We ran HSE on chalcopyrite MgGeP₂(001) on tetragonal InGaAs₂(001) [zincblende (100)] (remark: not checked against measurements) and found that its hole barrier from MgGeP₂ into InGaAs₂ is -0.73 eV and its electron barrier from InGaAs₂ into MgGeP₂ is 0.76 eV.
When SiO₂(amorphous)/HfO₂(largely crystalline) with a layer of PbO_x is calculated with r2SCAN with HSE06's opening (remark: a learned potential made the glass), the theoretical bandgap (slab calculation) is 3.810 eV.
We ran HSE06 + spin-orbit coupling on the Al₀.₂₅In₀.₇₅P/InP₀.₃₁₂₅As₀.₆₈₇₅ heterojunction, pseudomorphic on InP(001) and found that its electron barrier from Al0.25In0.75P into InP0.3125As0.6875 is -0.653 eV, its hole barrier from Al0.25In0.75P into InP0.3125As0.6875 is -0.475 eV, its theoretical E_g(Al0.25In0.75P) is 1.759 eV and its theoretical E_g(InP0.3125As0.6875) is 0.631 eV.
When the KNbO₃/LaSc₀.₇₅Al₀.₂₅O₃ heterojunction, pseudomorphic on K₀.₅Na₀.₅TaO₃(001) is calculated with a dielectric-dependent hybrid + spin-orbit coupling (remark: this method failed a lab check: barrier for electrons), the electron barrier from KNbO3 into LaSc0.75Al0.25O3 is 3.352 eV.